DFT results

A 2D slab of GeSSe was studied in TPSS, where its electron affinity equals 5.60 eV.
Sn2SSe3 [P-6m2] (on the lattice of W2SSe3) was studied in r2SCAN+D3(BJ), where its density of states within about 0.4 eV of the Fermi level equals 0.473 states/eV per atom.
ZrTa$_{3}$Nb$_{4}$N$_{8}$ [P3m1, no. 156] was studied in r2SCAN, where its volume equals 10.8 Å³ per atom.
cubic GeTe [Fm$\bar{3}$m, no. 225] was studied in LDA (remark: doubtful: it includes the strain energy of another functional's geometry), where its energy relative to the R3m structure equals 4.87 meV/atom.
Within HSE06, GeSi$_{2}$O$_{6}$ [C2, no. 5] ((001) biaxial strain, ε = +1%) is found to have a calculated band gap of 6.76 eV.
CdZn$_{3}$Se$_{4}$ [Pmm2, no. 25] (+3.6% equibiaxial strain in (100), other strain components zero) was studied in PBE (remark: doubtful), where its energy relative to the unstrained cell equals 22.59 meV/atom.
Li$_{2}$NiCl$_{4}$ [Cmmm, no. 65] was studied in PET-OMat-S (machine-learned potential), where its volume equals 19.0 Å³ per atom.
BaPbHf$_{2}$O$_{6}$ [Pmm2, no. 25] was studied in PBEsol, where its longest distance from Ba to its first shell of neighbours equals 3.046 Å.